The carbon interstitial (C_i) in Al3Ru2 (space group I4/mmm) was studied in DFT-r2SCAN, where its relaxation volume (245-site supercell) equals 8.0 Å³, its distance from the defect atom to the nearest Al atom equals 1.95 Å and its Bader charge of the C defect atom equals -1.69 e.
Within r2SCAN+rVV10, the reaction Si-O + H2O → Si-OH + H-O of one molecule with one Si-O bond in low-density amorphous form of SiO2 (at one 1.63 Å bond picked for a low transition state and for a low product, with the attacked Si bonded to 4 O, and the leaving O to 2 Si at an angle of 160° to the bond) (remark: the glass is a bond-switching model) is found to have a zero-point correction to the energy of the molecule beside the bond before it reacts (relative to the free gas and the empty glass) of 0.11 eV, a zero-point correction to the transition-state energy (relative to the free gas and the empty glass) of 0.00 eV and a zero-point correction to the reaction energy (from the free gas and the empty glass) of 0.11 eV.
Within rev-vdW-DF2//r2SCAN+rVV10, the reaction N(surface) + 3 HCl(g) → 3 Cl(surface) + NH3(g) on reconstructed clean β-Si3N4(0001) surface after replacement of 1.3 N atoms per nm² with 3 Cl each (1.50 nm² cell) (remark: not checked against measurements; a rebuilt layer, which a real surface needn't reach; its edge-sharing tetrahedra may be unusually reactive) is found to have a mean reaction energy (from zero up to this coverage) of -6.76 eV and a mean reaction energy (from 0.7 per nm² up to this coverage) of -7.61 eV.
Within DFT-r2SCAN, Ru divacancy in Ru (space group P63/mmc) (remark: not checked against measurements) is found to have a binding energy (positive if they attract) (2 × Ru vacancy) of 0.30 eV.
Within harmonic transition-state theory on RPBE//rev-vdW-DF2, the reaction Al(C2H5)* → Al* + C2H5* on Al/Ir-terminated IrAl(110) (remark: a much lower path may exist) is found to have a log10 of the forward rate constant in s⁻¹ (200 °C) of -8.0, a log10 of the forward rate constant in s⁻¹ (300 °C) of -4.5, a log10 of the forward rate constant in s⁻¹ (400 °C) of -2.0 and a log10 of the backward rate constant in s⁻¹ (300 °C, per site at unit coverages) of 5.6.
Within r2SCAN+rVV10//rev-vdW-DF2, the TiI_ads → Ti_ads + I_ads step on Si-terminated TiSi2(111) with the C54 structure (remark: this method puts whole depositions too far uphill) is found to have a reaction energy (each species adsorbed separately) of 0.83 eV.
interstitial Ag in amorphous Cu50Ta50 (relaxed from the largest voids, mean over sites) was studied in PBEsol on r2SCAN geometries (remark: the same calculation in r2SCAN missed its lab check; a learned potential made the glass; single hops understate the barrier to diffusion), where its barrier of the easiest single hop equals 1.27 eV.
the gas-phase reaction SiBr3CH3 → SiBr2CH2 + HBr was studied in transition-state theory on ωB97M(2)//PBE0-D3(BJ) with Lindemann falloff (remark: the same calculation in ωB97M-V missed its lab check on main-group rates), where its log10 of the rate constant in s⁻¹ (300 °C, in 100 Pa of N2) equals -16.4.
Within RPBE, the Al adatom on Al/Pt-terminated fluorite PtAl2(110) (ideal cut) (remark: not checked against measurements; this ideal face wouldn't be stable in equilibrium) is found to have an effective formation energy (against the bulk, stoichiometric crystal at 300 °C) of -0.37 eV.
The etch step HF(g) → F (on 1 Ga) + H (on 1 O) (HF splitting its H-F bond, starting over Ga and O) on a-InGaZnO4 with 6.9 OH/nm² (1.16 nm² cell) was studied in HSE06-D3(BJ)//r2SCAN+rVV10 (remark: not checked against measurements; one patch of a glass that a learned potential made; other bonds change too; the surface is metastable, as it has a lower form), where its energy of the same dissociation (from the separated reactants to its lowest product found, which may be bonded otherwise than in the equation) equals -1.52 eV.
Within CCSD(T)//PBE0-D3(BJ), the gas-phase reaction GaH3(SMe2) → GaH3 + Me2S is found to have a bond dissociation enthalpy at 298 K of 74.3 kJ/mol.
an isolated Ti adatom at the A-type step (square microfacet) of Ni(111) was studied in transition-state theory on r2SCAN+rVV10 with RPBE's prefactor (remark: this method missed its lab check on barriers), where its rate per path of descending the step by a hop (25 °C) equals 0.35 s⁻¹, its rate per path of descending the step by a hop (100 °C) equals 130 s⁻¹, its rate per path of descending the step by a hop (250 °C) equals 110000 s⁻¹ and its rate per path of descending the step by a hop (400 °C) equals 4.7e+06 s⁻¹.
the decomposition of surface-bound CH3C(CH)CH to surface-bound CH3CCH and CH on silicon-terminated Mo3Si(110) was studied in rev-vdW-DF2 (remark: not checked against measurements), where its reaction energy (each species adsorbed separately) equals 0.70 eV.
The hafnium interstitial (Hf_i) in diamond cubic Si (charge 0, spin 1, about C3v symmetry, nucleus: Si with 4 Si at 2.32 to 2.49 Å and 1 Hf at 2.47 Å, 2.47 Å from the atom with the most spin) was studied in PBEsol on HSE06 geometries (remark: the ground state is unsure; sensitive to the k-mesh), where its net spin on the atom (in its Voronoi cell) equals 0.038 electrons.
Within DFT-PBEsol, Cu(111) surface alloy with 25 at.% Ga in the outermost layer (remark: the added element's arrangement is assumed) is found to have a work function of 4.81 eV.
the gas-phase reaction Mo(CO)5 + B(OH)(OSiH3)2 → MoH(OB(OSiH3)2)(CO)5 (second reactant: a molecular model of boron's hydroxyl; surface modeled: silica) was studied in ωB97M-V//ωB97X-D3(BJ) (remark: not checked against measurements), where its activation enthalpy at 298 K (from separated reactants, singlet path) equals 75.5 kJ/mol.